r2SCAN+rVV10 on r2SCAN geometries predicts that an interstitial La atom in organosilicate glass (SiCOH) with one methyl per three Si atoms (q = +2 e, Fermi level in mid-gap, arithmetic mean over the global-minimum sites of the cells) (remark: not checked against measurements; the glass is a bond-switching model) has a dissolution energy relative to bulk La of -0.20 eV and a solution energy relative to an isolated La atom of -4.42 eV.
r2SCAN meta-GGA gives a Zn atom (bonded to 5 O; 2.68 Å from the defect) at interstitial H (charge -1; as a hydroxyl; nearest metals Zn at 2.5 Å, Zn at 2.6 Å, Zn at 2.7 Å, In at 2.8 Å and Zn at 3.0 Å) in a-In-Zn-O (cation ratio In:Zn = 1:1) (remark: such values missed their lab check; a learned potential made the glass; it may ionize in a larger cell; metals trap two of the electrons, and in HSE06 such forms are almost never as stable as charge +1; includes a lasting rearrangement of the glass) a ⁶⁷Zn NMR quadrupolar coupling parameter C_Q of 23.8 MHz and an asymmetry η$_{Q}$ of the quadrupole coupling tensor of 0.16.
PBE0-D3(BJ)//ωB97X-D3(BJ) gives gaseous Fe(C6H6)⁻ (quartet, anion of: (benzene)iron) (remark: the doublet is spin-contaminated, so the true gap may differ much; a ground state's spin is unsure) an E$_{el}$(doublet) − E$_{el}$(quartet) of 0.26 eV.
HSE06 on r2SCAN geometries predicts that an O atom (bonded to 1 In and 2 Ga; 3.96 Å from the defect) at interstitial H (charge -1; as a hydroxyl; nearest metals Ga at 2.3 Å, Ga at 2.6 Å, Ga at 2.7 Å, In at 2.8 Å and Ga at 3.1 Å) in a-In-Ga-O (cation ratio In:Ga = 1:2) (remark: such values missed their lab check; a learned potential made the glass; metals trap two of the electrons, and in HSE06 such forms are almost never as stable as charge +1; includes a lasting rearrangement of the glass) has a ¹⁷O C_Q of 5.38 MHz.
B2GP-PLYP-D3(BJ)//ωB97X-D3(BJ) predicts that the gas-phase electron-impact dissociative ionization NHBr + e⁻ → H⁺ + NBr + 2e⁻ (remark: not checked against measurements) has an E$_{th}$ (thermochemical, 0 K) of 16.92 eV.
ωB97M-V/SMD//B3LYP-D4 gives the aqueous reaction HF + H6O10Si6 (SMILES O[Si]12O[SiH]3O[SiH]4O[SiH](O3)O[SiH](O[SiH](O4)O1)O2) → H7FO10Si6 (SMILES O[SiH]1O[SiH]2O[SiH](O1)O[SiH]1O[SiH](O2)O[Si](O)(F)O1) (purely implicit solvation in pure water, undissociated molecules at 1 M) (remark: checked against only a few measurements; the continuum hydrates HF too weakly) a reaction free energy at 25 °C of -13.9 kJ/mol and a ΔE$_{elec}$ of reaction of -51.8 kJ/mol.
PBEsol ΔSCF on r2SCAN+rVV10 geometries predicts that a C atom (bonded to H and 2 C; C-C 1.37 to 1.41 Å) of intact adsorbed pyrrole on dried non-crystalline SiO$_{2}$ with strained, surface-exposed Si and free OH at an areal density of 1.4 nm⁻² (adsorbate coverage of 0.69 per nm²) (remark: not checked against measurements; one small patch, and a learned potential made the glass; the surface is metastable, as it has a lower form) has a core-level C 1s binding-energy shift (relative to C bonded to H and 2 C in gaseous pyrrole) of 1.41 eV.
ωB97M-V//ωB97X-D3(BJ) predicts that electron ionization of gaseous RuF₃(NH₂) with neutral loss of RuF₃ to leave NH₂⁺ and 2 free electrons (remark: not checked against measurements; a ground state's spin is unsure) has an E$_{th}$ (thermochemical, 0 K) of 13.39 eV.